At the r2SCAN+U level, tetragonal La2CoO4 (I4/mmm) shows an electron effective mass of 0.58 m_e.
At the r2SCAN+rVV10 level, tetragonal niobium oxytrichloride (P4₂/mnm) shows an electron effective mass of 1.20 m_e.
At the r²SCAN level, Li2CO3 (P63/mcm) shows an electron effective mass of 1.40 m_e.
According to r²SCAN, monoclinic AgYSe₂ (Cm) has an electron effective mass of 0.26 m_e.
At the r2SCAN+rVV10 level, triclinic C₉H₁₃Ga (P-1) shows an electron effective mass of 3.10 m_e.
According to r²SCAN, BaCeNiS3 (Cmcm) has an electron effective mass of 17.00 m_e.
According to r²SCAN, tetragonal Zr₂Gd₂O₅Se₂ (I4/mmm) has an electron effective mass of 1.00 m_e.
According to r²SCAN, scheelite-type calcium selenate has an electron effective mass of 0.58 m_e.